Computed values

formula  symmetry  theory  Curie temperature [K]  mean field temperature [K]  Curie Weiss temperature [K]  magnon bandwidth [meV]
CrNiRh6  P4/mmm  DFT-r2SCAN  696  851  851  272